{"formula": "BiSb3STe5", "sg": "Cm", "case": "neutral Te vacancy (site 2 of 5), 30-atom cell, from the pure elements", "xc": "PBE+D3(BJ)", "formation energy [eV]": 1.59}
{"formula": "Ni2In-type Zr2Al", "case": "neutral Al-on-Zr antisite (14-fold site), supercell size: 36 atoms, chemical potential limit: Zr-rich", "xc": "GGA-PBE", "remark": "doubtful: it includes the strain energy of another functional's geometry", "formation energy [eV]": 0.62}
{"formula": "SnSi4C3Ge2", "sg": "#8", "case": "neutral C-on-Ge antisite (3-fold site), 30-site supercell, all Δμ = 0 relative to the elemental phases", "xc": "WC", "remark": "doubtful: it includes the strain energy of another functional's geometry", "formation energy [eV]": -1.58}
{"formula": "Zr2Ga", "sg": "#140", "case": "neutral Zr-site vacancy, supercell size: 24 atoms, chemical potential limit: Zr-rich", "xc": "GGA-PBE", "formation energy [eV]": 3.33}
{"formula": "LiB2C4", "sg": "Amm2", "case": "neutral C vacancy (site 1 of 3), 28-atom cell, from the pure elements", "xc": "WC", "remark": "doubtful: it includes the strain energy of another functional's geometry", "formation energy [eV]": 2.95}
{"formula": "SnO2", "sg": "#65", "case": "neutral O-site vacancy (site 1 of 2), -2.4% biaxial (110) strain, 24-atom supercell, O-rich conditions", "xc": "GGA-PBE", "formation energy [eV]": 3.64}
{"formula": "SnSi5C6", "sg": "P3m1", "case": "neutral C vacancy (site 3 of 6), 48-atom cell, from the pure elements", "xc": "PET-OMat-S+D3(BJ) (machine-learned potential)", "formation energy [eV]": 3.71}
{"formula": "ordered CdS0.5Se0.5", "sg": "#156", "case": "neutral Se-site vacancy (site 1 of 2), 32-site supercell, all Δμ = 0 relative to the elemental phases", "xc": "GGA-PBEsol", "formation energy [eV]": 2.60}
{"formula": "WMoS2Te2", "sg": "#156", "case": "neutral Mo-site vacancy, 24-site supercell, all Δμ = 0 relative to the elemental phases", "xc": "r²SCAN+rVV10", "remark": "doubtful: it includes the strain energy of another functional's geometry", "formation energy [eV]": 4.12}
{"formula": "In6AsSb5", "sg": "#156", "case": "neutral In-site vacancy (site 1 of 6), 36-site supercell, all Δμ = 0 relative to the elemental phases", "xc": "PET-OMat-S (machine-learned potential)", "formation energy [eV]": 2.14}
{"formula": "ordered Ga0.75Al0.25N", "sg": "#6", "case": "neutral Al-on-Ga antisite (site 1 of 3), 32-site supercell, all Δμ = 0 relative to the elemental phases", "xc": "GGA-PBEsol", "formation energy [eV]": -1.75}
{"formula": "IrPtSi2", "sg": "#26", "case": "neutral Si-site vacancy (next to 4 Ir, 2 Pt and 2 Si), 32-site supercell, all Δμ = 0 relative to the elemental phases", "xc": "vdW-DF-C09", "remark": "doubtful: it includes the strain energy of another functional's geometry", "formation energy [eV]": 3.31}
{"formula": "ScInAlGaO6", "sg": "#146", "case": "neutral Ga-site vacancy, 40-site supercell, all Δμ = 0 relative to the elemental phases", "xc": "GGA-PBEsol", "formation energy [eV]": 9.29}
{"formula": "In5Al2N7", "sg": "C2", "case": "neutral Al vacancy, 28-atom cell, from the pure elements", "xc": "SevenNet-0 (machine-learned potential)", "formation energy [eV]": 9.35}
{"formula": "CsKTeCl6", "sg": "#216", "case": "neutral Cl-site vacancy, 36-site supercell, all Δμ = 0 relative to the elemental phases", "xc": "GGA-PBE", "formation energy [eV]": 1.79}
{"formula": "HfB2", "sg": "#164", "case": "neutral Hf-site vacancy, supercell size: 54 atoms, chemical potential limit: B-rich", "xc": "GGA-PBEsol", "formation energy [eV]": 2.41}
{"formula": "Sc4Y3N7", "sg": "#12", "case": "neutral Y-site vacancy (site 2 of 2), 42-site supercell, all Δμ = 0 relative to the elemental phases", "xc": "r²SCAN+rVV10", "formation energy [eV]": 9.23}
{"formula": "CdScInO4", "sg": "#160", "case": "neutral In-site vacancy, 28-site supercell, all Δμ = 0 relative to the elemental phases", "xc": "MACE-MPA-0 (machine-learned potential)", "formation energy [eV]": 7.27}
{"formula": "BaMn2Sb2", "sg": "#139", "case": "neutral Sb-site vacancy, 25-site supercell, all Δμ = 0 relative to the elemental phases", "xc": "r2SCAN meta-GGA", "formation energy [eV]": 2.97}
{"formula": "rutile GeO2", "sg": "P42/mnm", "case": "neutral Ge vacancy, 48-atom cell, Ge-rich", "xc": "GGA-PBEsol", "formation energy [eV]": 11.91}
{"formula": "SnSi2Ge3", "sg": "#156", "case": "neutral O at an interstitial site, 24-site supercell, all Δμ = 0 relative to the elemental phases", "xc": "WC", "remark": "doubtful: it includes the strain energy of another functional's geometry", "formation energy [eV]": -2.05}
{"formula": "MgZnO2", "sg": "R-3m", "case": "neutral Mg vacancy, 32-atom cell, from the pure elements", "xc": "r²SCAN+D3(BJ)", "remark": "doubtful: it includes the strain energy of another functional's geometry", "formation energy [eV]": 8.47}
{"formula": "ordered Ta0.5Nb0.5C", "sg": "#166", "case": "neutral C self-interstitial, 28-site supercell, all Δμ = 0 relative to the elemental phases", "xc": "MACE-MPA-0 (machine-learned potential)", "formation energy [eV]": 4.90}
{"formula": "GeSi5N8", "sg": "Pm", "case": "neutral Ge-on-Si antisite (site 4 of 5), 28-atom cell, from the pure elements", "xc": "vdW-DF-cx", "remark": "doubtful: it includes the strain energy of another functional's geometry", "formation energy [eV]": 2.86}